Calculations on TiVO4 (Pmn21) (on the lattice of VWO4) with HISS (remark: doubtful) yield a calculated E_gap of 2.9 eV.
Calculations on Zr2Ta2Ge3 (C2/m) with r2SCAN yield a ρ of 9.872 g cm⁻³, an average nearest-neighbor distance of 2.688 Å, a length of lattice vector a of 10.57 Å, a lattice parameter b of 3.679 Å, a lattice constant c of 7.127 Å and a cell angle beta (conventional cell) of 112.4 °.
With r2SCAN, we obtain for AuSbSn (R-3m) (remark: doubtful: it relaxed to a cell whose proportions differ from the given one's by over 8%) a R(589 nm) of 63.48 %, a real part of the complex refractive index at 589 nm of 3.200, a k (589 nm) of 4.173, a real part of the complex refractive index at 193 nm of 0.800 and a k (193 nm) of 2.027.
Calculations on Ge2ZrSnO6 (Pm) with PBEsol yield an average electron effective mass of 1.41 mₑ.
Calculations on UWN4 (P4/mmm) (+1.5% biaxial strain in the (001) plane, other dimensions held) with HSE12 yield an electronic DOS in a window of about ±0.2 eV centered on the Fermi energy of 0.092 states/eV per atom, an E(ε) − E(0) of 12.37 meV/atom and a direction-averaged in-plane stress σip (positive for tension) of 12.06 GPa.
Calculations on TeAsBr (P3m1) with vdW-DF-cx yield an enthalpy of formation of -0.5 eV per atom.
Calculations on Y2PdMn3Sn4 (P-4m2) (on the lattice of Y2PdMn3Ga4) with HSE06 yield a net magnetic moment μ of 1.2 Bohr magnetons per atom.
Calculations on Cr2VWN4 (P3m1) with PET-OMat-S (machine-learned potential) yield a B0 of 241 GPa.
Calculations on NbTiPt6 (P4/mmm) with PBEsol yield an electronic DOS in a window of about ±0.2 eV centered on the Fermi energy of 1.108 states/eV per atom.
Calculations on La4In5Se13 (Pbam) with r2SCAN yield an enthalpy of formation of -1.4 eV per atom.
With LDA, we obtain for Ba4NiAu (C2/m) an atomic volume of 39 Å3/atom.
With r²SCAN+rVV10, we obtain for Sn2PtSe6 (C2/m) an enthalpy of formation of -0.5 eV per atom.
With r2SCAN, we obtain for NaCuCoTeSe (P3m1) (on the lattice of NaCuMnTeSe) an electronic DOS in a window of about ±0.4 eV centered on the Fermi energy of 0.351 states/eV per atom, a spin polarization near the Fermi level of -40.23 % and a maximum atom-resolved spin moment of 2.330 μ_B.
Calculations on Sc4RuCo (P4/mmm) (+0.5% biaxial strain in the (001) plane) with PBEsol yield a calculated E_gap of 0.0 eV.
Calculations on Ru2AgCu5 (P3m1) (+3% uniaxial strain along [0001]) with LAK yield an electronic DOS in a window of about ±0.2 eV centered on the Fermi energy of 0.722 states/eV per atom, an E(ε) − E(0) of 6.030 meV/atom and a uniaxial normal stress (compression negative) of 5.208 GPa.
Calculations on PbWO4 (C2/c) (on the lattice of CeWO4) with HSE06 yield a calculated E_gap of 2.4 eV. When unstrained PbWO4 (scheelite, I41/a) is measured, the band gap is 3.9 eV.